Hf4Sc3N8 in C2/m, No. 12 was studied in DFT-r2SCAN, where its electrons per atom (filled shells, Sc 3d) equals 1.4, its band centre from the Fermi level (filled shells, Sc 3d) equals -3.65 eV, its electrons per atom (filled shells, Hf 5d) equals 2.1, its band centre from the Fermi level (filled shells, Hf 5d) equals -4.24 eV, its electrons per atom (filled shells, N 2p) equals 4.2 and its band centre from the Fermi level (filled shells, N 2p) equals -3.83 eV.
Within DFT-r2SCAN, MnYS3 in Pnma, No. 62 is found to have an electrons per atom (filled shells, Y 4d) of 1.7, an electrons per atom (filled shells, Mn 3d) of 5.2, a band centre from the Fermi level (filled shells, Mn 3d) of -3.44 eV, an electrons per atom (filled shells, S 3p) of 4.8 and a band centre from the Fermi level (filled shells, S 3p) of -2.91 eV.
Within r²SCAN+rVV10, C10H8N4 in P-1 is found to have an electrons per atom (filled shells, C 2p) of 2.7, a band centre from the valence band top (filled shells, C 2p) of -4.71 eV, an electrons per atom (filled shells, H 1s) of 0.7, a band centre from the valence band top (filled shells, H 1s) of -5.62 eV, an electrons per atom (filled shells, N 2p) of 3.4 and a band centre from the valence band top (filled shells, N 2p) of -3.64 eV.
Within DFT-r2SCAN, Ag2SiS3 in C2/c, No. 15 is found to have an electrons per atom (filled shells, Ag 4d) of 9.8, a band centre from the valence band top (filled shells, Ag 4d) of -3.57 eV, an electrons per atom (filled shells, Si 3p) of 2.2, an electrons per atom (filled shells, S 3p) of 4.7 and a band centre from the valence band top (filled shells, S 3p) of -3.49 eV.